Simulation summary

| crystal | symmetry | system | theory | remark | result |
|---|---|---|---|---|---|
| Sc3AsSe2 | C2/c | (10-1) surface | r²SCAN | - | E_surf 0.60 J m-2 |
| LiZnSCl | R3m, No. 160 | temperature: 300 | Boltzmann equation in PET-MAD, on a structure that the potential relaxed and DFT didn't | - | average lattice thermal conductivity at 300 K from the Boltzmann transport equation with a machine-learned potential 11.90 W/mK; κL along the highest-κL direction (BTE, MLIP, 300 K) 14.21 W/mK; lowest principal lattice thermal conductivity (LTC) at 300 K from a phonon BTE calculation with a machine learning potential (MLP) 7.29 W/mK; ratio of maximum to minimum directional lattice thermal conductivity at 300 K from the Boltzmann transport equation with a machine learning interatomic potential 1.95; average isotopically pure lattice thermal conductivity at 300 K (BTE, machine-learning potential) 12.46 W/mK; avg. phonon linewidth/frequency (300 K, BTE, ML potential) 1.89 % |
| Zr3PtAl2N | Fd-3m, No. 227 | - | GGA-PBEsol | - | calculated Eg 0.00 eV |
| Cs4MgBi2(10-1) slab | P2_1/c, No. 14 | - | r²SCAN | - | E_surf 0.21 J m-2 |
| ScPdHg2 | Fm-3m | - | r²SCAN | - | E_form -0.46 eV/atom |
| HfMn | Pm-3m, No. 221 | - | r²SCAN | - | largest site-resolved magnetic moment 3.29 μ_B; μ0M 0.78 T; magnitude of the spin polarization at the Fermi level 59 %; E(lowest non-FM order) − E(FM) 4 meV per magnetic atom |
| nickel dichromate | Pnma, No. 62 | - | r2SCAN+U | the magnetic order is undecided | largest site-resolved magnetic moment 1.68 μ_B; μ0M 0.14 T; E(lowest non-FM order) − E(FM) 0.0 meV per magnetic atom |
| AgCuGa2Te2Se2 | C2, No. 5 | temperature: 300 | Boltzmann equation in the hybrid HSE06 | - | average lattice thermal conductivity at 300 K from the Boltzmann transport equation (HSE06) 2.06 W/mK; LTC in the most thermally resistive direction at 300 K from the phonon Boltzmann equation at the HSE06 level 1.87 W/mK; lattice thermal conductivity anisotropy ratio κ_max/κ_min at 300 K (BTE, HSE06) 1.24; mean relative phonon linewidth at 300 K (BTE, HSE06) 3.32 %; proportion of lattice thermal conductivity due to interband phonon tunnelling at 300 K (Boltzmann transport, HSE06) 4.93 % |
| Sc2TeS | P63/mmc | spin-orbit: if heavy | the Boltzmann equation for a metal (r2SCAN, scaled by Ziman's formula, with PBEsol's spin-orbit correction) | - | phonon-limited resistivity at 77 K from the Ziman formula (r2SCAN, including any spin-orbit correction) 4.94 μΩ cm |
| Sn2SbTe2 | R3m, No. 160 | - | r2SCAN+rVV10 | - | magnetic moment per atom 0.00 μB per atom |
| BaZnOSe | Cmcm, No. 63 | - | HSE | - | V/N 21.0 A^3/atom |
| RbTaN2 | I-42d | - | r²SCAN | - | V/N 19.6 A^3/atom |